Simulation summary

* one Sn atom on free-standing monolayer 1H-MoSe2 with a vacancy of one Mo and all its six Se neighbours, where it lands: r2SCAN+rVV10 Bader charge of Sn -0.19 e, Hirshfeld moment of Sn 0.04 μB, net spin moment 2 μB, shortest Sn-Mo distance 3.04 Å
* hydroxylated monoclinic ZrO2(-111) facet bearing 4.5 bridging OH groups per square nanometer, reaction O-H* + Hf(NMe2)4 → O-Hf(NMe2)3* + HNMe2 (Hf(NMe2)4 = tetrakis(dimethylamido)hafnium), surface cell area 1.33 nm²: r2SCAN+rVV10 (remark: not checked against measurements) reaction energy (from the separated reactants to the separated products) -3.22 eV
* β-Si3N4(0001) with 6.0 NH2 and 6.0 NH per nm², Si atom (in ClH3NSi; bonded to H, N and Cl, and to N of the surface) of the adsorbed product of the step N-SiHCl2* + NH3 → N-SiHCl(NH2)* + HCl (earlier: SiHCl3 binds at N-H and loses Cl as HCl), coverage 0.67 per nm²: HSE06 ΔSCF on r2SCAN+rVV10 geometries (remark: not checked against measurements; the product may have lower forms) core-level Si 2p3/2 binding-energy shift (relative to Si bonded to H and 3 Cl in gaseous SiHCl3) -3.46 eV
* I-covered Al(110) at a coverage of 4.4 I atoms/nm², starting from the clean surface, 0.90 nm² supercell: rev-vdW-DF2//r2SCAN+rVV10 (remark: r2SCAN+rVV10 missed its lab check on level shifts) work function 4.59 eV, change in work function from the unmodified surface 0.33 eV